Computed values

BaTlSb (space group P6_3mc) was studied in vdW-DF3-opt2 (remark: doubtful: it includes the strain energy of another functional's geometry), where its ΔEf equals -0.71 eV/atom.